{"compound": "clean (101̄0)-oriented GaN surface", "system": "N atom (in C4H12NSi; bonded to 2 C and Si, and to Ga of the surface) of reacted SiMe3(NMe2) (split into C4H12NSi (on Ga and N) and CH3 (on Ga)), adsorbate coverage of 1.01 per nm²", "method": "PBEsol ΔSCF on r2SCAN+rVV10 geometries", "remark": "its lab check passed, but had no case like this; other products may be lower", "core-level N 1s binding energy (from the vacuum level of the adsorbate-free surface, calibrated to one measured line) [eV]": 404.97, "core-level N 1s binding-energy shift (relative to the substrate's own line) [eV]": 2.89}
{"compound": "methyl-functionalized amorphous SiO₂ (model of SiOCH) with 2.8 Si-CH₃/nm² and 1.4 OH/nm²", "system": "triisobutylaluminium adsorbed, 1.45 nm² supercell, gas pressure 10 Pa", "method": "transition-state theory on optB88-vdW//r2SCAN+rVV10", "remark": "not checked against measurements; crowded by its periodic images; one patch of a glass that a learned potential made; the slab may have a lower form", "log10 of the equilibrium fractional coverage by the intact molecule, ignoring reactions (250 °C)": -1.7}
{"compound": "Al/Ni-terminated NiAl(110) with adsorbed AlH", "method": "r2SCAN+rVV10//rev-vdW-DF2", "remark": "the same calculation in rev-vdW-DF2 missed its lab check", "formation energy (against Al(s) and H2(g)) [eV]": -0.52}
{"compound": "a single Mo adatom at a B step (with a triangular microfacet) of Ir(111)", "method": "transition-state theory on r2SCAN+rVV10", "remark": "this method missed its lab check on barriers", "rate per path of hopping on the terrace (25 °C) [s⁻¹]": 500, "rate per path of hopping on the terrace (100 °C) [s⁻¹]": 48000, "rate per path of hopping on the terrace (250 °C) [s⁻¹]": 8.8e+06, "rate per path of hopping on the terrace (400 °C) [s⁻¹]": 1.6e+08}
{"compound": "Y₃Al₅O₁₂ garnet", "system": "carbon substituting for oxygen", "method": "r2SCAN with HSE06 band edges", "remark": "the host's gap may be too narrow", "transition level above valence band (-1/-2) [eV]": 5.04, "transition level below conduction band (-1/-2) [eV]": 1.21}
{"compound": "bare Ru(0001)", "system": "Si atom (in ClSi; bonded to Cl, and to 3 Ru of the surface) of reacted Si2Cl6 (split into ClSi (on Ru), 3 × Cl (on Ru) and Cl2Si (on Ru)), coverage 0.99 per nm²", "method": "r2SCAN on r2SCAN+rVV10 geometries", "remark": "other products may be lower", "Bader charge of Si (ground state) [e]": 1.31, "Bader charge of Si (with the core hole, counting its charge) [e]": 0.43, "adsorbate's gain of Bader electrons with the core hole (which overstates the charge transfer)": 1.62}
{"compound": "Co/Si-terminated CoSi₂(110) with adsorbed CH₂NH", "method": "detailed balance with unit sticking on optB88-vdW//rev-vdW-DF2", "remark": "the same calculation in rev-vdW-DF2 missed its lab check on binding energies", "log10 of the desorption rate constant in s⁻¹ (200 °C)": -3.2, "log10 of the desorption rate constant in s⁻¹ (300 °C)": 0.3, "log10 of the desorption rate constant in s⁻¹ (400 °C)": 2.8}
{"compound": "neutral Al atom interacting with a neutral Tl atom in vacuum", "system": "lowest state found, repulsive part of V(R), classical collision of moving Al with stationary Tl, lab-frame projectile energy", "method": "scalar-relativistic r2SCAN", "remark": "not checked against measurements", "nuclear stopping cross section (at 113 eV) [eV Å²]": 96.4, "nuclear stopping cross section (at 340 eV) [eV Å²]": 178, "nuclear stopping cross section (at 1132 eV) [eV Å²]": 307, "nuclear stopping cross section (at 3396 eV) [eV Å²]": 461}
{"compound": "amorphous Si3N4 with 4.3 NH2 and 4.3 NH per nm²", "system": "(3-aminopropyl)triethoxysilane adsorbed, 1.16 nm² cell, gas at 10 Pa", "method": "transition-state theory on rev-vdW-DF2//r2SCAN+rVV10", "remark": "not checked against measurements; crowded by its periodic images; one patch of a glass that a learned potential made; the slab has a lower form", "log10 of the equilibrium fractional coverage by the intact molecule, ignoring reactions (250 °C)": -5.6}
{"compound": "amorphous In-Ga mixed oxide with a molar In-to-Ga ratio of 1:1", "system": "In atom (neighbours O at 2.09, 2.10, 2.11, 2.28 and 2.36 Å; nearest metal Ga at 2.81 Å; 2.66 Å from the defect) at interstitial H (charge +1; as a hydroxyl; nearest metals In at 2.7 Å, In at 2.7 Å, Ga at 2.8 Å, In at 2.8 Å and In at 2.9 Å)", "method": "LAK on r2SCAN geometries", "remark": "such values missed their lab check, which had only other elements; a learned potential made the glass; includes a lasting rearrangement of the glass", "quadrupole coupling C_Q of ¹¹⁵In [MHz]": 286, "field-gradient asymmetry η": 0.81}
{"compound": "complexation of [ZrCl₃(OH)(H₂O)₂] by Cl⁻ in water that consumes H⁺ and yields [ZrCl₄(H₂O)₂] plus H₂O", "method": "ωB97M-V/SMD//B3LYP-D4 with no outer waters and a literature proton hydration energy", "remark": "not checked against measurements, and ωB97M-V/SMD's mean absolute error on binding constants is 8.1 log units", "log10 of the equilibrium constant at 25 °C": 0.9, "standard Gibbs energy of reaction at 25 °C [kJ/mol]": -5.3}
{"compound": "amorphous SiCN:H dielectric whose H atomic fraction is 39% (represented by Si₃₆N₂₂C₂₈H₅₄)", "system": "reaction Si-CH3 + HF → Si-F + CH4 of one molecule with one Si-CH3 bond, one representative reaction site, r(Si–C) = 1.87 Å, first shell of attacked Si: 1 H + 3 C, of leaving C: 3 H + 1 Si, at 105°, 113° and 114° from the C–Si bond", "method": "rev-vdW-DF2 on r2SCAN+rVV10 geometries", "remark": "barely checked against measurements; the glass is a bond-switching model; probably about 0.2 eV too low, to judge by coupled cluster on molecules", "transition-state energy (relative to the free gas and the empty glass) [eV]": 1.40, "activation barrier (from the molecule's lowest state beside the bond) [eV]": 1.95}